Calculated properties

[DFT (PBEsol)] tetragonal Sn₃CGe₂ [I4̄m2], under uniaxial strain of +4.5% in the [110] direction: N(E) within ~0.2 eV of EF = 0.175 states/eV per atom, E(ε) − E(0) = 10.33 meV atom⁻¹, uniaxial stress σ (positive in tension) = 3.255 GPa
[DFT (PBEsol)] GeGaSbTe₄, two-dimensional (2D) nanosheet: N(E) within ~0.2 eV of EF = 0.417 states/eV per atom
[DFT (PBEsol)] monoclinic HfTiNi₂Si₄ [Pm], under uniaxial strain of -2% in the [100] direction (remark: doubtful: the k-mesh, or the interpolation on it, may be too coarse): N(E) within ~0.2 eV of EF = 0.578 states/eV per atom
[SCAN] cubic AgCuCoIn [F4̄3m], under an applied pressure of 10 GPa: N(E) within ~0.2 eV of EF = 0.363 states/eV per atom, avg. Fermi velocity vF = 8.733 10⁵ m/s, spin polarization near EF = -26.96 %, maximum spin magnetic moment on a single atom = 1.714 μB
[DFT (PBEsol)] trigonal TaCSi [P3₂12]: N(E) within ~0.2 eV of EF = 0.321 states/eV per atom
[DFT (PBEsol)] monoclinic W₂MoGeSi₅ [Cm], under uniaxial strain of -3% in the [010] direction: N(E) within ~0.2 eV of EF = 0.114 states/eV per atom
[DFT (PBE)] hexagonal NiMoP₂ [P6₃/mmc], uniaxial strain ∥ [0001]: +2.4%, transverse dimensions constant: N(E) within ~0.2 eV of EF = 0.322 states/eV per atom, E(ε) − E(0) = 7.923 meV atom⁻¹, uniaxial stress σ (positive in tension) = 7.406 GPa
[DFT (PBEsol)] hexagonal NbZrN₂ [P6̄m2]: N(E) within ~0.2 eV of EF = 0.376 states/eV per atom, avg. Fermi velocity vF = 4.334 10⁵ m/s
[DFT (PBEsol)] SnPbSi [C2/m], on the lattice of SnGeSi: N(E) within ~0.2 eV of EF = 0.551 states/eV per atom
[DFT (PBEsol)] rhombohedral Ti₄MoN₅ [R3̄m], under uniaxial strain of -3% in the [0001] direction: N(E) within ~0.2 eV of EF = 0.435 states/eV per atom, E(ε) − E(0) = 9.816 meV atom⁻¹, uniaxial stress σ (positive in tension) = -10.80 GPa
[DFT (PBEsol)] B2 YZn [Pm3̄m]: N(E) within ~0.2 eV of EF = 1.142 states/eV per atom, avg. Fermi velocity vF = 2.914 10⁵ m/s, Tm = 1326 K; vs experimental value: melting point = 1378 K
[r2SCAN meta-GGA] rhombohedral Ga₂PSb [R3m], at the lattice parameters of Ga₂AsSb: N(E) within ~0.2 eV of EF = 0.022 states/eV per atom
[RPBE] monoclinic MnPTe₃ [C2/m]: N(E) within ~0.2 eV of EF = 0.630 states/eV per atom, spin polarization near EF = 12.26 %, maximum spin magnetic moment on a single atom = 3.539 μB
[rSCAN] hexagonal Li₂AuAgSn₂ [P6̄m2], +2% equibiaxial strain in (0001), other strain components zero: N(E) within ~0.2 eV of EF = 0.264 states/eV per atom
[DFT (PBEsol)] tetragonal CdTiO₂Se [P4/mmm]: N(E) within ~0.2 eV of EF = 0.154 states/eV per atom
[AM05] cubic Fe₂HgCd [Fm3̄m] (remark: not the ground state): N(E) within ~0.2 eV of EF = 2.108 states/eV per atom, avg. Fermi velocity vF = 1.159 10⁵ m/s, maximum spin magnetic moment on a single atom = 2.794 μB
[AM05] kappa-carbide Fe₃AlC: N(E) within ~0.2 eV of EF = 1.150 states/eV per atom, spin polarization near EF = -42.24 %, maximum spin magnetic moment on a single atom = 0.517 μB
[TPSS] CaAl2Ge2 [P-3m1]: N(E) within ~0.2 eV of EF = 0.115 states/eV per atom
[DFT (PBE)] orthorhombic MgHfY₂ [Pmm2], under an applied pressure of 8 GPa: N(E) within ~0.2 eV of EF = 1.192 states/eV per atom
[r2SCAN meta-GGA] tetragonal ScTaPd₆ [P4/mmm], under uniaxial strain of +3% in the [110] direction (remark: doubtful): N(E) within ~0.2 eV of EF = 0.246 states/eV per atom
[DFT (PBEsol)] Pd3Co [C2/c]: N(E) within ~0.2 eV of EF = 1.221 states/eV per atom, spin polarization near EF = -69.03 %, maximum spin magnetic moment on a single atom = 2.054 μB; vs experimental value: Pd3Co (phase not stated): ordered moment = 1.92 μB (for Co, neutron diffraction)
[DFT (PBEsol)] tetragonal Nb₂RuPt [P4/mmm] (remark: doubtful): N(E) within ~0.2 eV of EF = 0.768 states/eV per atom
[RPBE] cubic InAuPdBi [F4̄3m]: N(E) within ~0.2 eV of EF = 0.842 states/eV per atom, avg. Fermi velocity vF = 5.112 10⁵ m/s
[DFT (PBEsol)] hexagonal Pd₄GeSn [P6̄m2], under an applied pressure of 7.5 GPa: N(E) within ~0.2 eV of EF = 0.434 states/eV per atom